Simulation summary

1. gaseous Ru(OH), name: hydroxoruthenium: CCSD(T)//ωB97X-D3(BJ) (remark: not checked against measurements; not a one-electron transition, so may not be a spectrum's first strong band) vertical electron affinity (VEA) 1.13 eV
2. gaseous GeCl3I, name: trichloroiodogermane: B2GP-PLYP-D3(BJ)//ωB97X-D3(BJ) (remark: not checked against measurements; probably a little low, as the bonds to iodine come out too short) vertical electron affinity (VEA) 1.02 eV, negative-ion vertical detachment energy 3.31 eV
3. gaseous FeI(CO)2, name: dicarbonyliodoiron: B2GP-PLYP-D3(BJ)//ωB97X-D3(BJ) (remark: not checked against measurements; probably a little low, as the bonds to iodine come out too short) vertical electron affinity (VEA) 1.32 eV, negative-ion vertical detachment energy 2.47 eV
4. gaseous WOI, name: iodooxotungsten: ωB97M-V//ωB97X-D3(BJ) (remark: not checked against measurements; probably a little low, as the bonds to iodine come out too short) vertical electron affinity (VEA) 1.89 eV
5. gaseous RhI3, name: rhodium triiodide: CCSD(T)//ωB97X-D3(BJ) (remark: not checked against measurements; a ground state's spin is unsure; probably a little low, as the bonds to iodine come out too short) vertical electron affinity (VEA) 2.73 eV
6. gaseous NbI, name: niobium monoiodide: B2GP-PLYP-D3(BJ)//ωB97X-D3(BJ) (remark: not checked against measurements; probably a little low, as the bonds to iodine come out too short) vertical electron affinity (VEA) 1.03 eV
7. gaseous IrI(CO)2, name: dicarbonyliodoiridium: PBE0-D3(BJ)//ωB97X-D3(BJ) (remark: not checked against measurements; probably a little low, as the bonds to iodine come out too short) vertical electron affinity (VEA) 1.80 eV, negative-ion vertical detachment energy 2.67 eV
8. gaseous Ni(MeCp)(OH), name: hydroxo(methylcyclopentadienyl)nickel: r2SCAN-D4//ωB97X-D3(BJ) (remark: not checked against measurements; the double hybrid and the other functionals disagree) vertical electron affinity (VEA) 0.53 eV, AEA 0.86 eV, negative-ion vertical detachment energy 1.46 eV
9. gaseous IrCl, name: iridium monochloride: PBE0-D3(BJ)//ωB97X-D3(BJ) (remark: not checked against measurements; includes a large, rough spin-orbit shift) vertical electron affinity (VEA) 1.67 eV
10. gaseous ZrOI2, name: diiodooxozirconium: ωB97M-V//ωB97X-D3(BJ) (remark: not checked against measurements; probably a little low, as the bonds to iodine come out too short) vertical electron affinity (VEA) 2.08 eV, negative-ion vertical detachment energy 2.34 eV
11. gaseous B(CF3)Cl2, name: dichloro(trifluoromethyl)borane: B2GP-PLYP-D3(BJ)//ωB97X-D3(BJ) (remark: not checked against measurements) vertical electron affinity (VEA) 0.44 eV, AEA 1.05 eV, negative-ion vertical detachment energy 2.01 eV
12. gaseous SnHI2, name: hydridodiiodotin: B2GP-PLYP-D3(BJ)//ωB97X-D3(BJ) (remark: not checked against measurements; probably a little low, as the bonds to iodine come out too short) vertical electron affinity (VEA) 2.53 eV, negative-ion vertical detachment energy 3.58 eV
13. gaseous VI, name: vanadium monoiodide: PBE0-D3(BJ)//ωB97X-D3(BJ) (remark: not checked against measurements; probably a little low, as the bonds to iodine come out too short) vertical electron affinity (VEA) 0.99 eV
14. gaseous ZrCp, name: (cyclopentadienyl)zirconium: ωB97M-V//ωB97X-D3(BJ) (remark: not checked against measurements; a ground state's spin is unsure; spin-contaminated) vertical electron affinity (VEA) 0.60 eV, AEA 0.64 eV
15. gaseous Rh(CNMe), name: (methyl isocyanide)rhodium: ωB97M-V//ωB97X-D3(BJ) (remark: not checked against measurements; unsure, as CCSD(T) disagrees) vertical electron affinity (VEA) -0.06 eV, AEA 0.39 eV, negative-ion vertical detachment energy 0.85 eV
16. gaseous W(NH2)3, name: triamidotungsten: CCSD(T)//ωB97X-D3(BJ) (remark: not checked against measurements; spin-contaminated) vertical electron affinity (VEA) 0.43 eV, AEA 0.49 eV, negative-ion vertical detachment energy 0.45 eV
17. gaseous AsN, name: arsenic mononitride: r2SCAN-D4//ωB97X-D3(BJ) (remark: not checked against measurements) vertical electron affinity (VEA) 0.45 eV, AEA 0.61 eV, negative-ion vertical detachment energy 0.66 eV
18. gaseous ReO3F, name: fluorotrioxorhenium: ωB97M-V//ωB97X-D3(BJ) (remark: not checked against measurements; unsure, as CCSD(T) disagrees) vertical electron affinity (VEA) 1.31 eV, negative-ion vertical detachment energy 3.00 eV
19. gaseous Fe(CO)(NO), name: carbonyl(nitrosyl)iron: B2GP-PLYP-D3(BJ)//ωB97X-D3(BJ) (remark: not checked against measurements) vertical electron affinity (VEA) 0.94 eV, AEA 1.56 eV, negative-ion vertical detachment energy 2.10 eV
20. gaseous VBr4, name: vanadium tetrabromide: r2SCAN-D4//ωB97X-D3(BJ) (remark: not checked against measurements) vertical electron affinity (VEA) 3.20 eV, AEA 3.64 eV, negative-ion vertical detachment energy 3.84 eV
21. gaseous SeHI, name: hydridoiodoselenium: CCSD(T)//ωB97X-D3(BJ) (remark: not checked against measurements; probably a little low, as the bonds to iodine come out too short) vertical electron affinity (VEA) 0.74 eV, negative-ion vertical detachment energy 2.54 eV
22. gaseous BH2(CF3), name: (trifluoromethyl)borane: B2GP-PLYP-D3(BJ)//ωB97X-D3(BJ) (remark: not checked against measurements) vertical electron affinity (VEA) 0.61 eV, AEA 0.90 eV, negative-ion vertical detachment energy 1.16 eV
23. gaseous ReI3, name: rhenium triiodide: B2GP-PLYP-D3(BJ)//ωB97X-D3(BJ) (remark: not checked against measurements; probably a little low, as the bonds to iodine come out too short) vertical electron affinity (VEA) 2.26 eV, negative-ion vertical detachment energy 3.01 eV
24. gaseous ReI2, name: rhenium diiodide: PBE0-D3(BJ)//ωB97X-D3(BJ) (remark: not checked against measurements; probably a little low, as the bonds to iodine come out too short) vertical electron affinity (VEA) 2.15 eV, negative-ion vertical detachment energy 2.16 eV